DFT results

We ran r2SCAN meta-GGA on ordered In0.4Ga0.6P [#160] and found that its cell length a is 3.980 Å, its lattice parameter c is 49.01 Å, its crystallographic density Dx is 4.398 g/cm^3 and its avg. NN distance rNN is 2.406 Å.

When unstrained AlCu (η, C2/m) is measured, the density is 5.31 g/cm³. We ran r2SCAN meta-GGA on AlCu [#191] (-1.2% [1-100] uniaxial strain) and found that its cell length a is 4.956 Å, its crystallographic density Dx is 5.069 g/cm^3, its avg. NN distance rNN is 2.493 Å, its shortest Al–X distance (X in the first shell) is 2.478 Å, its first-shell Al bond distance (max.) is 2.523 Å and its average Poisson strain is 0.403 %.

When Mg4TaNbN6 [Cm] (at 5 GPa) is calculated with r2SCAN meta-GGA, the cell length a is 6.350 Å, the unit cell dimension b is 10.45 Å, the lattice parameter c is 4.294 Å, the crystallographic density Dx is 5.305 g/cm^3, the avg. NN distance rNN is 1.993 Å and the shortest Nb–X distance (X in the first shell) is 1.906 Å.

We ran r2SCAN meta-GGA on BeMgCd2Te4 [#111] and found that its cell length a is 6.323 Å, its lattice parameter c is 6.273 Å, its crystallographic density Dx is 5.089 g/cm^3, its avg. NN distance rNN is 2.617 Å and its mean bond length at the Te site for 4-fold coordination is 2.737 Å.

We ran r2SCAN meta-GGA on Ru5Si [#10] and found that its cell length a is 3.745 Å, its unit cell dimension b is 3.742 Å, its lattice parameter c is 6.041 Å, its crystallographic density Dx is 11.00 g/cm^3, its avg. NN distance rNN is 2.607 Å and its mean bond length at the Si site for 12-fold coordination is 2.689 Å.

We ran r2SCAN meta-GGA on TiIrGe [#187] and found that its cell length a is 4.252 Å, its lattice parameter c is 2.868 Å, its crystallographic density Dx is 11.56 g/cm^3 and its avg. NN distance rNN is 2.584 Å.

We ran r2SCAN meta-GGA on Ca2TeH2 [#139] and found that its cell length a is 3.961 Å, its lattice parameter c is 12.13 Å, its crystallographic density Dx is 3.662 g/cm^3 and its avg. NN distance rNN is 2.527 Å.

As measured, MgSe (halite type, Fm-3m) has a density of 4.27 g/cm³. When MgSe [#160] is calculated with r2SCAN meta-GGA, the cell length a is 4.216 Å, the lattice parameter c is 30.75 Å, the crystallographic density Dx is 3.261 g/cm^3, the avg. NN distance rNN is 2.574 Å, the shortest Se–X distance (X in the first shell) is 2.572 Å and the first-shell Se bond distance (max.) is 2.582 Å.

We ran r2SCAN meta-GGA on Ca3W2N6 [#139] and found that its cell length a is 3.885 Å, its lattice parameter c is 19.68 Å, its crystallographic density Dx is 6.397 g/cm^3, its avg. NN distance rNN is 2.045 Å, its shortest W–X distance (X in the first shell) is 1.806 Å and its first-shell W bond distance (max.) is 1.984 Å.

When MgAl2SnO6 [R3] is calculated with r2SCAN meta-GGA, the cell length a is 5.011 Å, the lattice parameter c is 13.39 Å, the crystallographic density Dx is 5.010 g/cm^3 and the avg. NN distance rNN is 1.902 Å.

When MgCd2ZnTe4 [I-4] is calculated with r2SCAN meta-GGA, the cell length a is 6.422 Å, the lattice parameter c is 12.84 Å, the crystallographic density Dx is 5.175 g/cm^3 and the avg. NN distance rNN is 2.721 Å.

When HfZr2Au [P4/mmm] is calculated with r2SCAN meta-GGA, the cell length a is 3.204 Å, the lattice parameter c is 8.288 Å, the crystallographic density Dx is 10.89 g/cm^3 and the avg. NN distance rNN is 3.032 Å.

We ran r2SCAN meta-GGA on LuAl2Si2 [#164] and found that its cell length a is 4.163 Å, its lattice parameter c is 6.399 Å, its crystallographic density Dx is 4.929 g/cm^3, its avg. NN distance rNN is 2.569 Å, its shortest Si–X distance (X in the first shell) is 2.486 Å and its first-shell Si bond distance (max.) is 2.517 Å.

We ran r2SCAN meta-GGA on CsAuCdSe2 [#67] and found that its cell length a is 6.778 Å, its unit cell dimension b is 14.41 Å, its lattice parameter c is 6.439 Å, its crystallographic density Dx is 6.339 g/cm^3, its avg. NN distance rNN is 2.747 Å and its shortest Cd–X distance (X in the first shell) is 2.705 Å.

When CsCdCl2Br [#123] is calculated with r2SCAN meta-GGA, the cell length a is 5.276 Å, the lattice parameter c is 5.518 Å, the crystallographic density Dx is 4.282 g/cm^3, the avg. NN distance rNN is 2.881 Å and the mean bond length at the Cs site for 12-fold coordination is 3.788 Å.

We ran HSE06 hybrid DFT on Rb2Ag2HfS4 [#21] and found that its cell length a is 6.142 Å, its unit cell dimension b is 13.63 Å, its lattice parameter c is 6.114 Å, its crystallographic density Dx is 4.500 g/cm^3 and its avg. NN distance rNN is 2.695 Å.